Calculated properties

Crystal  Space group  Theory  Magnetic moment per atom [μ_B/atom]
InAg4Gd  F-43m  r²SCAN  0.00
Sn2Cs2O3  I213  PBE  0.00
MoKrI3  P63/mmc  HSE06+D3  0.00
Ti2K3F9  P321  r2SCAN+U  0.00